Computed values

Q: What does r2SCAN+D4 give for GeF2 [No. 19]?
A: The crystal density is 3.91 g/cm3 and the energy relative to competing phases is 11 meV atom⁻¹.
When it is measured, the density is 3.64 g/cm³ (orthorhombic, 298 K).

Task: estimate the r²SCAN result for Cs2VOF5 [I4mm].
Answer: crystal density 3.92 g/cm3, energy relative to competing phases -50 meV atom⁻¹ and energy of cohesion 4.55 eV per atom

Q: What does r²SCAN give for BaAgIn2Bi [No. 107]?
A: The crystal density is 7.50 g/cm3, the energy relative to competing phases is 35 meV atom⁻¹, the energy of cohesion is 2.88 eV per atom and the density of states at the Fermi level is 0.33 per eV per atom.

Q: What does r²SCAN give for KCrSnS4 [No. 10]?
A: The crystal density is 3.22 g/cm3 and the energy of cohesion is 3.78 eV per atom.
As measured, KCrSnS4 (trigonal) has a density of 3.06 g/cm³ (115 K, calculated from X-ray cell).

Task: estimate the r2SCAN+rVV10 result for Zn(NO3)2 [No. 148].
Answer: crystal density 3.19 g/cm3, energy relative to competing phases -106 meV atom⁻¹ and energy of cohesion 3.79 eV per atom

Task: estimate the r2SCAN+rVV10 result for KBi [No. 63].
Answer: crystal density 5.07 g/cm3, energy relative to competing phases 23 meV atom⁻¹, energy of cohesion 2.19 eV per atom and density of states at the Fermi level 0.33 per eV per atom

Q: What does r²SCAN give for AcNi2 [No. 227]?
A: The crystal density is 10.71 g/cm3, the energy relative to competing phases is 140 meV atom⁻¹, the energy of cohesion is 4.35 eV per atom and the density of states at the Fermi level is 0.39 per eV per atom.

Q: What does r2SCAN+D4 give for TaO2Br [No. 63]?
A: The crystal density is 7.00 g/cm3 and the energy relative to competing phases is -13 meV atom⁻¹.

Task: estimate the r2SCAN+rVV10 result for GeIrSe [P21/c].
Answer: crystal density 10.61 g/cm3 and energy of cohesion 5.29 eV per atom

Q: What does r²SCAN give for Zr4BSe3 [No. 160]?
A: The crystal density is 6.75 g/cm3, the energy relative to competing phases is 36 meV atom⁻¹, the energy of cohesion is 5.94 eV per atom and the density of states at the Fermi level is 0.44 per eV per atom.

Q: What does r2SCAN+D4 give for La4O5Cl2 [R-3m]?
A: The crystal density is 5.42 g/cm3 and the energy relative to competing phases is 73 meV atom⁻¹.

Q: What does r²SCAN give for Zr3Ni20P6 [No. 225]?
A: The crystal density is 7.95 g/cm3, the energy relative to competing phases is 30 meV atom⁻¹, the energy of cohesion is 5.08 eV per atom and the density of states at the Fermi level is 0.58 per eV per atom.

Q: What does r²SCAN give for Ca2HgTe [Cmcm]?
A: The crystal density is 5.49 g/cm3, the energy of cohesion is 2.90 eV per atom and the density of states at the Fermi level is 0.405 per eV per atom.

Task: estimate the r2SCAN+rVV10 result for CsSCN [Pnma].
Answer: crystal density 3.12 g/cm3, energy relative to competing phases 9 meV atom⁻¹ and energy of cohesion 4.67 eV per atom
Experiment gives it a density of 2.98 g/cm³ (orthorhombic).

Task: estimate the r²SCAN result for NaTcP2 [No. 194].
Answer: crystal density 4.48 g/cm3, energy relative to competing phases 21 meV atom⁻¹ and energy of cohesion 4.08 eV per atom

Task: estimate the r²SCAN result for ThIrIn5 [No. 123].
Answer: crystal density 9.91 g/cm3, energy relative to competing phases -23 meV atom⁻¹, energy of cohesion 4.03 eV per atom and density of states at the Fermi level 0.53 per eV per atom